tetragonal Ca₂MnCoSi₂ (P4̄m2), NSP calculation
functional: r2SCAN meta-GGA
density: 3.72 g/cm³
cohesive energy: 3.91 eV/atom
states at Fermi level: 0.461 per eV per atom

threefold F in HfO2, 4.6 nm on 1.6 nm of SiO2 with a dipole of +0.2 V
functional: HSE06 hybrid DFT
binding energy: 0.000 eV

orthorhombic Be₂Al₃As₃I₄ (C222₁)
functional: HSE06+D3
volume: 26.1 Å³/atom

cubic La₂RhPt (Pm3̄m)
functional: r2SCAN meta-GGA
net moment: 0.00 μB/atom

BaCu3Zn2 (P6/mmm)
functional: r2SCAN meta-GGA
density: 7.13 g/cm³
energy above competing phases: 80 meV/atom
cohesive energy: 2.83 eV/atom
states at Fermi level: 0.45 per eV per atom

Al₃₀Ga₁₆B₂N₄₈:Sn
functional: HSE (32% exact exchange)
energy over the unstrained binaries: 83 meV per cation

ilmenite cadmium metastannate (R3̄)
functional: r²SCAN+rVV10
density: 7.20 g/cm³
energy above competing phases: 7 meV/atom
cohesive energy: 4.38 eV/atom
experimental value: CdSnO3 (perovskite type, Pnma): density 7.615 g/cm³ (X-ray cell volume)

cubic Laves phase LaRh₂, (3 3 1) surface plane
functional: DFT (PBE)
surface energy: 1.47 J/m2

monoclinic Al₂TeSe₂ (Cc)
functional: HSE06+D3
computed band gap: 1.80 eV

orthorhombic Ra₂Ca₂Bi₂O (Imm2)
functional: r²SCAN+rVV10
net moment: 0.00 μB/atom

orthorhombic PbHg₂F₆ (Immm)
functional: r2SCAN meta-GGA
energy of formation: -1.93 eV/atom

rhombohedral LiGdO₂ (R3̄m)
functional: r2SCAN meta-GGA
computed least direct gap: 4.70 eV

Sc2NBr2 (R-3m)
functional: rev-vdW-DF2
density: 4.65 g/cm³
energy above competing phases: -3 meV/atom
states at Fermi level: 0.34 per eV per atom

triclinic Cs₄Mo₃O₁₀(OH)₂ (P1)
functional: r2SCAN meta-GGA
net moment: 0.00 μB/atom

LiRuGe (Cmcm), (010) surface
functional: PET-MAD, on a structure that it relaxed and DFT didn't
adsorption energy of H by a learned potential, which relaxed the structure: -0.03 eV

hexagonal Ni₂TiAl (P6₃/mmc)
functional: r2SCAN meta-GGA
energy of formation: -0.56 eV/atom

trigonal TcPt₃B (P3̄m1), compare: mixture
functional: BEEF-vdW
formation energy in BEEF-vdW: -0.170 eV per atom
spread of the formation energy over BEEF-vdW's ensemble: 0.031 eV per atom
spread of the energy above the mixture of its competing phases: 44 meV per atom
share of the ensemble in which it lies below the mixture of its competing phases: 12 %

zeolitic SiO₂ (IZA code STF) under 1 bar at 309 K
functional: PBE-D3(BJ)
energy above the quartz form: 10.8 kJ/mol per T

MoS₂ with 10^20.67 niobium dopant atoms per cubic centimetre, synthesized at 1100 °C with the anion share set to 0.95
functional: VASP (PBEsol with hybrid band edges)
log10 of the holes per cm³: 20.67
supersaturation: 0.108 eV

rock salt rubidium fluoride (Fm3̄m)
functional: r2SCAN meta-GGA
net moment: 0.00 μB/atom

monoclinic HfNF (P2₁/c)
functional: DFT (PBEsol)
volume: 12.3 Å³/atom

CF₃PH₂ molecule on a single Ge dimer of the germanium (100) surface strained by +3%
functional: PySCF (PBE-D3)
binding energy of the intact molecule: 0.722 eV
barrier to moving the hydrogen: 0.386 eV
binding energy of the split molecule: 1.94 eV
energy released on splitting: 1.22 eV

BaCaSi2 (Pmmn)
functional: DFT (PBE)
density: 3.52 g/cm³
energy above competing phases: 15 meV/atom
cohesive energy: 3.71 eV/atom
states at Fermi level: 0.37 per eV per atom

3R-AgScO₂, (0001) surface plane
functional: r²SCAN+rVV10
ionization energy: 4.01 eV